Calculations on TiP4O12 (C2/c) with r²SCAN yield an electron mass parallel to the c-axis of 5.7 mₑ. Calculations on K3LaTb2Se6 (C2/m) with r2SCAN+rVV10 yield a conduction-band effective mass at 2° from the normal to the (001) plane of 0.71 mₑ and a me* perpendicular to that axis of 0.52 mₑ. Calculations on HfHCl₃ (Ima2, No. 46) with r2SCAN+rVV10 yield an electron mass parallel to the c-axis of 1.0 mₑ, an effective electron mass in the a direction of 3.2 mₑ and an electron effective mass along b of 3.9 mₑ. With r²SCAN, we obtain for ScYOSe₂ (P4/nmm, No. 129) an in-plane (ab) electron effective mass of 0.28 mₑ. Calculations on Eu₂Ba₃Si₂N₆ (C2/c, No. 15) with r²SCAN yield an electron effective mass in a direction tilted 22 degrees from the a axis of 1.1 mₑ, a conduction-band effective mass at 8° from [101] of 1.8 mₑ and an electron effective mass along b of 2.5 mₑ. Calculations on ordered NaIn₀.₅Ga₀.₅Br₂ (P2/m, No. 10) with r2SCAN+rVV10 yield a conduction-band effective mass at 11° from [101] of 0.46 mₑ, a conduction-band effective mass at 14° from [101̄] of 0.70 mₑ and an electron effective mass along b of 0.71 mₑ. Calculations on CuFeF6 (R-3) with r2SCAN+U yield an in-plane (ab) electron effective mass of 4.7 mₑ and an electron mass parallel to the c-axis of 2.4 mₑ. With r²SCAN, we obtain for Ag₂KPS₄ (I4̄2m, No. 121) an in-plane (ab) electron effective mass of 0.25 mₑ and an electron mass parallel to the c-axis of 0.33 mₑ.